DFT (r2SCAN) gives interstitial hydrogen in amorphous aluminum tin zinc oxide (Al:Sn:Zn = 1:2:4) (charge -1, with H bonded to Zn at 1.69 Å, Zn at 1.75 Å, and 2.49 Å from the nearest O) (remark: a learned potential made the glass; this method's wavenumbers just missed their lab check) a highest hydrogen mode frequency, harmonic of 1500 cm-1 and a Bader charge on H of -0.44 e.
DFT (r2SCAN) predicts that amorphous gallium tin oxide (Ga:Sn = 1:1 in atomic ratio) with interstitial hydrogen (charge -1, with H bonded to Ga at 1.59 Å, Ga at 1.70 Å, and 2.35 Å from the nearest O) (remark: a learned potential made the glass; this method's wavenumbers just missed their lab check) has a highest hydrogen mode frequency, harmonic of 2128 cm-1 and a Bader charge on H of -0.46 e.
DFT (r2SCAN) gives interstitial H in amorphous In-Sn-Zn oxide (In:Sn:Zn = 4:1:1) (charge -1, with H bonded to In at 1.82 Å, In at 1.91 Å, and 2.48 Å from the nearest O) (remark: a learned potential made the glass; this method's wavenumbers just missed their lab check) a highest hydrogen mode frequency, harmonic of 1671 cm-1 and a Bader charge on H of -0.42 e.
DFT (r2SCAN) predicts that a-SnO$_{2}$:H_i (charge -1, with H bonded to Sn at 1.69 Å, and 2.43 Å from the nearest O) (remark: a learned potential made the glass; this method's wavenumbers just missed their lab check) has a highest hydrogen mode frequency, harmonic of 2032 cm-1 and a Bader charge on H of -0.27 e.
DFT (r2SCAN) gives amorphous indium antimony oxide (In:Sb = 5:1 in atomic ratio) with interstitial hydrogen (charge -1, with H bonded to In at 1.87 Å, In at 1.88 Å, In at 2.31 Å, and 2.35 Å from the nearest O) (remark: a learned potential made the glass; this method's wavenumbers just missed their lab check) a highest hydrogen mode frequency, harmonic of 1505 cm-1 and a Bader charge on H of -0.44 e.
DFT (r2SCAN) gives a single H trapped at an O vacancy in amorphous In–Ta–O with an In:Ta cation ratio of 5:1 (charge -1, with H bonded to In at 1.77 Å, In at 2.12 Å, and 2.44 Å from the nearest O) (remark: a learned potential made the glass; this method's wavenumbers just missed their lab check) a highest hydrogen mode frequency, harmonic of 1612 cm-1 and a Bader charge on H of -0.43 e.
DFT (r2SCAN) predicts that one H atom captured in an O vacancy in a-InWZnO_x (In:W:Zn = 3:1:2) (charge +1, with H bonded to Zn at 1.65 Å, In at 2.02 Å, and 2.71 Å from the nearest O) (remark: a learned potential made the glass; this method's wavenumbers just missed their lab check) has a highest hydrogen mode frequency, harmonic of 1467 cm-1 and a Bader charge on H of -0.44 e.
DFT (r2SCAN) predicts that amorphous tin zinc oxide (Sn:Zn = 1:1 in atomic ratio) with interstitial hydrogen (charge -1, with H bonded to Sn at 1.73 Å, and 2.50 Å from the nearest O) (remark: a learned potential made the glass; this method's wavenumbers just missed their lab check) has a highest hydrogen mode frequency, harmonic of 1839 cm-1 and a Bader charge on H of -0.38 e.
DFT (r2SCAN) predicts that an O vacancy holding one H in amorphous In-Ga-Mg oxide (In:Ga:Mg = 1:1:1) (charge +1, with H bonded to In at 1.76 Å, and 2.79 Å from the nearest O) (remark: a learned potential made the glass; this method's wavenumbers just missed their lab check) has a highest hydrogen mode frequency, harmonic of 1624 cm-1 and a Bader charge on H of -0.42 e.